Calculated properties

AlNi (P6₃/mmc, hexagonal) by PBEsol+DMFT -> highest long-lived on-site d-electron moment in the paramagnetic (PM) phase 0.005 μB, largest instantaneous d-electron local moment 0.939 μB, ratio of the quasiparticle effective mass to the band mass 1.112
Mg2HgZnTe4 (P-4m2) by DFT (PBEsol) -> mean atomic volume 32.2 Å3/atom